formula & symmetry & system & functional & remark & result & measured \\
\hline
Ti2MoHg & Fm-3m, no. 225 & - & isotropic Eliashberg theory in PBEsol & - & superconducting temperature by isotropic Eliashberg theory 0.1 K & - \\
In3I2Cl & Cmcm, no. 63 & - & r2SCAN+rVV10 & - & hole mass in the heaviest direction 0.72 mₑ; holes' distance to the next band at their edge 0.86 eV; electrons' least distance to the next band, among the states near their edge 0.70 eV; holes' least distance to the next band, among the states near their edge 0.77 eV; mean mass of the heavier carrier 0.33 mₑ & - \\
PbFCl-type CaBrF & P4/nmm, no. 129 & - & r2SCAN+rVV10 & - & density 3.89 g/cm³; energy above competing phases -42 meV/atom; cohesive energy 4.86 eV/atom & - \\
Li4Ni3FeO8 & P-1, no. 2 & - & r2SCAN+U & - & formation energy -1.60 eV/atom & - \\
LiMoF4 & Cmmm, no. 65 & - & a learned potential, quasi-harmonic to first order, on a structure that the potential relaxed and DFT didn't & - & mean linear thermal expansion at 300 K by a learned potential 16.9 10⁻⁶/K; mean Grüneisen parameter at 300 K by a learned potential 0.98; thermal pressure coefficient at 300 K by a learned potential 2.86 MPa/K; thermal expansion along a at 300 K by a learned potential 26.0 10⁻⁶/K; thermal expansion along b at 300 K by a learned potential 14.4 10⁻⁶/K; thermal expansion along c at 300 K by a learned potential 10.3 10⁻⁶/K & - \\
Al2WO6 & P-31m, no. 162 & - & r²SCAN & without LO-TO splitting & highest zone-center phonon frequency 879 cm-1 & - \\
Cs2PtF6 & P-3m1, no. 164 & - & r²SCAN & - & density 5.67 g/cm³; energy above competing phases -70 meV/atom; cohesive energy 3.77 eV/atom & - \\
MgTiRh2 & Fm-3m, no. 225 & - & anisotropic Eliashberg theory in r2SCAN & - & superconducting temperature by anisotropic Eliashberg theory in r2SCAN 0.0 K & - \\
Cd2ScSbO6 & R3 & - & HSE06 & - & volume 12.8 Å³/atom & - \\
NaLa2FeO6 & R-3, no. 148 & - & PBEsol, harmonic & - & top of the phonon spectrum by PBEsol 686 cm⁻¹; most imaginary phonon (negative, or 0 if there is none) by PBEsol 0 cm⁻¹; lowest optical phonon at Γ (negative if imaginary) by PBEsol 84 cm⁻¹ & - \\
RbIn8 & I4/mmm, no. 139 & - & r2SCAN+rVV10 & - & formation energy -0.07 eV/atom & - \\
ScSe2S & Cmcm, no. 63 & - & vdW-DF3-opt2 & - & density 4.89 g/cm³; energy above competing phases 47 meV/atom; states at Fermi level 0.15 per eV per atom & - \\
Na2ZnBr4 & I-42m, no. 121 & - & r2SCAN+rVV10 & - & density 3.07 g/cm³; energy above competing phases 76 meV/atom; cohesive energy 2.80 eV/atom & - \\
ordered Ba0.5Sr0.5ThO3 & Pmc21, no. 26 & - & r²SCAN & - & density 7.40 g/cm³; energy above competing phases 50 meV/atom; cohesive energy 6.90 eV/atom & - \\
TaVP & Pnma, no. 62 & wavelength: 450, thickness: 10 & PBEsol & - & chroma C* 3; share of sunlight that a flat surface absorbs 39 %; transmittance of daylight through a film 10 nm thick 20 %; width of the hyperbolic range of photon energy 0.00 eV; contrast of the reflectance between polarisations at 450 nm 5 points & - \\
LiPbSeBr & P4/nmm, no. 129 & - & optB86b-vdW & - & net magnetic moment 0.00 μB/atom & - \\
ZrMnCoNi & F-43m & - & PBEsol & - & phonon-limited resistivity at 300 K along the best direction 32.51 μΩ cm; mean spin polarisation of a current that phonons alone scatter 16 %; size of the mean spin polarisation of a current that phonons alone scatter 16 %; largest spin polarisation along any direction of a current that phonons alone scatter 16 % & - \\
cubic Li3Bi & Fm-3m, no. 225 & - & r2SCAN+rVV10 & - & density 5.13 g/cm³; energy above competing phases -66 meV/atom; cohesive energy 2.47 eV/atom & density = 5.06 g/cm³ (Fm-3m) \\
LaRu2CP & Cmcm, no. 63 & - & r²SCAN & - & product of λ and the phonons' mean square energy in r2SCAN 341 meV²; logarithmic mean energy of the phonons that couple in r2SCAN 23.4 meV & - \\
Sn4SeBr6 & Cm, no. 8 & - & r2SCAN+rVV10 & - & net magnetic moment 0.00 μB/atom & - \\
CaAl2O4 & Pmn21, no. 31 & - & a learned potential, harmonic, on a structure that the potential relaxed and DFT didn't & - & lowest optical phonon at Γ (negative if imaginary) by a learned potential 59 cm⁻¹; highest phonon at Γ without the LO shift by a learned potential 947 cm⁻¹; lowest phonon among the waves that double the cell (negative if imaginary) by a learned potential 20 cm⁻¹; top of the phonon spectrum by a learned potential 972 cm⁻¹ & - \\
HfAuSi & Pnma & - & PBEsol & - & volume 16.7 Å³/atom & - \\
BaIrGe3 & I4mm, no. 107 & - & r²SCAN & - & phonon-limited resistivity at 300 K 28.8 μΩ cm & - \\
Ti4ON3 & R-3m & - & linear response in r2SCAN & - & electron-phonon coupling λ 0.95 & - \\
K2SnO2 & Pbcn & - & r²SCAN & - & density 3.47 g/cm³; energy above competing phases 15 meV/atom; cohesive energy 3.67 eV/atom & - \\
HfOF2 & P4/mmm, no. 123 & - & r²SCAN & - & net magnetic moment 0.00 μB/atom & - \\
SrGa2I4 & I4/mmm, no. 139 & - & r2SCAN+rVV10 & - & net magnetic moment 0.00 μB/atom & - \\
Gd3Co7Ni2B6 & Cmmm, no. 65 & - & r²SCAN & - & volume 10.9 Å³/atom & - \\
KSbSe2 & R-3m, no. 166 & - & HSE06 & - & theoretical least direct gap 1.68 eV & - \\
PSCl & Cc, no. 9 & - & r2SCAN+D4 & - & formation energy -0.45 eV/atom & - \\
CaGaSn & P63/mmc, no. 194 & - & r²SCAN & - & share of sunlight that a flat surface absorbs 47 %; plasmonic quality −ε1/ε2 at 300 nm 0.58; reflectance at 300 nm 55 %; transmittance of daylight through a film 10 nm thick 14 %; contrast of the reflectance between polarisations at 300 nm 26 points & - \\
K2CoInH6 & Fm-3m & - & r2SCAN, averaged at 300 K & - & mean hole mass 0.20 mₑ & - \\